Simulation summary

Within PBEsol, In2GaBi3 [#21] is found to have a calculated bandgap of 0.00 eV.